Formula	Symmetry	Functional	Static dielectric constant
cubic HfK2TeO6	Fm-3m	PBEsol	17.4